Calculated properties

formula, symmetry, system, method, remark, result, measured
CuAl₄Si, R3̄m, same cell size and shape as PtAl₄Si, rMS-RPBEl, -, density of states within about 0.2 eV of the Fermi energy 0.319 states/eV per atom, -
ScZrRhCu, F-43m, at 3 GPa, PET-OMAD-S (machine-learned potential), -, mean atomic volume 16.4 A^3/atom, -
aluminum sulfide, P3m1, -, LDA+SOC, -, calculated Eg^dir 2.239 eV, Al2S3 (P61): band gap = 4.1 eV
La₃FeGe, P4mm, -, PET-OMat-S (machine-learned potential), without LO-TO splitting, maximum zone-center phonon frequency (no LO-TO splitting) 171 1/cm, -
MgSn₈, I4/mmm, -, PBEsol+D3(BJ), -, formation energy -0.13 eV per atom, -
distrontium cuprate, Immm, under biaxial strain of +2% in the (010) plane, PBEsol, -, lowest zone-center optical phonon frequency (negative if imaginary) 113.9 1/cm, -
Be₂ZnSSe₂, Cmc2₁, -, GW (G0W0@r2SCAN), -, calculated energy gap 4.61 eV, -
CsRb₅Au₂Br₄, C2/m, under biaxial strain of -0.5% in the (001) plane, r2SCAN+D4, -, mean atomic volume 42.1 A^3/atom, -
Ti2CSi, P63/mmc, +0.5% biaxial strain in the (0001) plane, PET-MAD-S 1.6 (machine-learned potential), -, mean atomic volume 13.0 A^3/atom, -
ZrTiTe4, P2/m, -1% uniaxial strain along [001], rVV10, -, lowest zone-center optical phonon frequency (negative if imaginary) 68.94 1/cm, -
ZrRhNiCu, Pmmm, under uniaxial strain of +1.5% in the [001] direction, r2SCAN, -, unit cell dimension a 3.590 Å; b lattice parameter 3.882 Å; c-axis lattice parameter 4.045 Å; calculated density 9.318 g cm⁻³; mean nearest-neighbour distance 2.644 Å; min. Rh–1NN distance 2.644 Å, -
YMn₂Si₂, I4/mmm, -, PBEsol, -, formation energy -0.67 eV per atom, -
TiNbMoSi, P4mm, -, HSE06, -, calculated energy gap 0.00 eV, -
Sr₃SSe₂, P3̄m1, -, r2SCAN, -, mean atomic volume 29.8 A^3/atom, -
BaHfSb₂, R3̄m, -, SevenNet-0 (machine-learned potential), -, mean atomic volume 32.9 A^3/atom, -
Li₂ZnCl₂Br₂, Cmmm, -, LDA, -, CBM effective mass 0.53 m₀, -
Ti₆InSn, P6̄m2, -, HSE06, -, formation energy -0.24 eV per atom, -
In₂ScTi₅Ag₄, I4/mmm, -, PBEsol, -, mean atomic volume 17.6 A^3/atom, -
Ti₅S₂Se₆Te₂, P3m1, -, LDA, doubtful: it includes the strain energy of another functional's geometry, formation energy -1.08 eV per atom, -
LaInS₂, R3̄m, -, vdW-DF, doubtful: the gap is so narrow that the bands may be inverted, CBM effective mass 0.27 m₀, -
LuGaO₃, R3̄c, -, HSE06, -, formation energy -2.72 eV per atom, -
BaPdAs2, Cmcm, on the lattice of BaPdSb2, PET-MAD-S 1.6 (machine-learned potential), without LO-TO splitting, maximum zone-center phonon frequency (no LO-TO splitting) 155 1/cm, -
TaNb₂C₃, P6̄m2, -, PBEsol, doubtful, phonon-induced electrical resistivity parallel to the basal plane at room temperature 73.29 uOhm cm; ρph(300 K) along c 129.0 uOhm cm; λep 1.994; electronic mean free path at room temperature 1.026 nm, -
Mg3Zn3S5Se, P3m1, -, LDA, doubtful: it includes the strain energy of another functional's geometry, formation energy -1.12 eV per atom, -